First-principles data

Crystal & Space group & System & Functional & Directionally averaged tensile surface stress [N/m] \\
\hline
Au2Al & Pnnm & (100) surface, ending in 2 Au over Au, 2 Au and 2 Al & r2SCAN meta-GGA & 2.7 \\
KNaThF6 & P-3, trigonal & (0001) surface, K termination above 3 F & r2SCAN meta-GGA & 0.0 \\
Cd2TeSe & I-42d, tetragonal & (102) surface, Cd termination above Cd2Te2Se2 & r²SCAN+rVV10 & 0.3 \\
Al & Fm-3m & (111) surface, ending in Al over Al & r2SCAN meta-GGA & 1.4 \\